Computed values

NiSn [P63/mmc, #194] | optB88-vdW | D(E) averaged from about 0.2 eV below to about 0.2 eV above E_F: 0.553 states/eV per atom | average Fermi velocity: 6.807 10⁵ m/s
HfTe2 [P63mc] | rVV10 | D(E) averaged from about 0.2 eV below to about 0.2 eV above E_F: 0.276 states/eV per atom
Ag2CdPbS2Se2 [Fmm2, #42], shear strain of +1.2% between the [100] and [010] directions | GGA-PBEsol | D(E) averaged from about 0.2 eV below to about 0.2 eV above E_F: 0.224 states/eV per atom | energy relative to the unstrained structure: 0.079 meV atom⁻¹ | shear stress: 0.080 GPa
Pd4AuSn [C2/m, #12], +1.5% axial strain in the [001] direction | r²SCAN | D(E) averaged from about 0.2 eV below to about 0.2 eV above E_F: 0.369 states/eV per atom | energy relative to the unstrained structure: 0.871 meV atom⁻¹ | axial stress under uniaxial loading (tensile positive): 1.171 GPa
BaCu2Al [R-3m, #166], +2.25% axial strain in the [0001] direction | HSE06 | D(E) averaged from about 0.2 eV below to about 0.2 eV above E_F: 0.443 states/eV per atom | average Fermi velocity: 6.679 10⁵ m/s | energy relative to the unstrained structure: 3.001 meV atom⁻¹ | axial stress under uniaxial loading (tensile positive): 1.853 GPa
TiV2RuN2 [Imm2] | HSE06 | D(E) averaged from about 0.2 eV below to about 0.2 eV above E_F: 0.376 states/eV per atom
ScNi4Ag [F-43m, #216], with the lattice vectors of NdNi4Ag | r²SCAN | D(E) averaged from about 0.2 eV below to about 0.2 eV above E_F: 1.163 states/eV per atom
ordered Zr0.5Ti1.5NS [P3m1, #156] | r²SCAN | D(E) averaged from about 0.2 eV below to about 0.2 eV above E_F: 0.423 states/eV per atom
LuPd2Ag [P4/mmm] | GGA-PBEsol | D(E) averaged from about 0.2 eV below to about 0.2 eV above E_F: 0.413 states/eV per atom | average Fermi velocity: 2.748 10⁵ m/s | VRH shear modulus G: 52.95 GPa | Hill Young's modulus E_H: 141.1 GPa | single-crystal elastic constant C11: 193.0 GPa | single-crystal elastic constant C12: 103.8 GPa
Ta5Ru [C2/m, #12], uniaxially strained by +3% along [010], zero transverse strain | r²SCAN | D(E) averaged from about 0.2 eV below to about 0.2 eV above E_F: 0.666 states/eV per atom | energy relative to the unstrained structure: 15.30 meV atom⁻¹ | axial stress under uniaxial loading (tensile positive): 9.296 GPa
Fe2CoSn [F-43m, #216] | AM05 | D(E) averaged from about 0.2 eV below to about 0.2 eV above E_F: 0.689 states/eV per atom | average Fermi velocity: 3.261 10⁵ m/s | spin polarisation of the electronic states near the Fermi level: -19.28 % | highest spin magnetic moment among all atomic sites: 2.681 Bohr magnetons
Pt6InGe [I-42m, #121] | GGA-PBEsol | D(E) averaged from about 0.2 eV below to about 0.2 eV above E_F: 0.512 states/eV per atom
Y3NiZn2Al3 [P-62m] | r²SCAN+rVV10 | D(E) averaged from about 0.2 eV below to about 0.2 eV above E_F: 0.601 states/eV per atom
Fe2Pd4CuPt [Cmmm], at 16 GPa | PBEsol+SOC | D(E) averaged from about 0.2 eV below to about 0.2 eV above E_F: 0.677 states/eV per atom | highest spin magnetic moment among all atomic sites: 3.112 Bohr magnetons | maximum absolute site-resolved orbital moment m_orb: 0.086 Bohr magnetons
LaNiPdAs2 [I-4m2, #119], +1.5% biaxial strain parallel to (110), zero out-of-plane strain | GGA-PBEsol | D(E) averaged from about 0.2 eV below to about 0.2 eV above E_F: 0.420 states/eV per atom | energy relative to the unstrained structure: 6.263 meV atom⁻¹ | average of the two in-plane principal stresses (tension taken as positive): 3.518 GPa
TaAgCo2 [P4/mmm] | OFR2 (remark: doubtful: the average over energy may be far from the value at the Fermi level itself, and can even change the other way) | D(E) averaged from about 0.2 eV below to about 0.2 eV above E_F: 0.436 states/eV per atom
Mg2RuGa3 [R-3m] | r²SCAN+D3(BJ)+SOC | D(E) averaged from about 0.2 eV below to about 0.2 eV above E_F: 0.358 states/eV per atom
Mo2In3Sb [Fmm2, #42] | HSE06 | D(E) averaged from about 0.2 eV below to about 0.2 eV above E_F: 0.254 states/eV per atom | VRH shear modulus G: 62.64 GPa | Hill Young's modulus E_H: 156.0 GPa | VRH Poisson's ratio: 0.245 | speed of sound (longitudinal, polycrystalline): 4.639 km/s | speed of sound (shear waves, polycrystal): 2.695 km/s
Y2PdCd [P4/mmm, #123] | GGA-PBEsol | D(E) averaged from about 0.2 eV below to about 0.2 eV above E_F: 0.620 states/eV per atom | average Fermi velocity: 4.688 10⁵ m/s | VRH shear modulus G: 29.75 GPa | Hill Young's modulus E_H: 79.07 GPa | single-crystal elastic constant C11: 115.4 GPa | single-crystal elastic constant C12: 59.53 GPa
HfTaTiSi6 [P2, #3] | r²SCAN+D3(BJ) | D(E) averaged from about 0.2 eV below to about 0.2 eV above E_F: 0.257 states/eV per atom
K3O4F [I4/mmm] | r²SCAN-L | D(E) averaged from about 0.2 eV below to about 0.2 eV above E_F: 1.321 states/eV per atom
Sr2PdGa3 [Pmm2, #25] | mBEEF | D(E) averaged from about 0.2 eV below to about 0.2 eV above E_F: 0.570 states/eV per atom
HfSnS2Te2 [P3m1, #156], uniaxially strained by +3% along [11-20], zero transverse strain | HISS | D(E) averaged from about 0.2 eV below to about 0.2 eV above E_F: 0.066 states/eV per atom
Hf2AlN MAX phase [P63/mmc, #194] | GGA-PBEsol | D(E) averaged from about 0.2 eV below to about 0.2 eV above E_F: 0.344 states/eV per atom | VRH shear modulus G: 115.0 GPa | Hill Young's modulus E_H: 279.6 GPa | single-crystal elastic constant C11: 314.1 GPa | single-crystal elastic constant C12: 82.64 GPa | single-crystal elastic constant C13: 102.4 GPa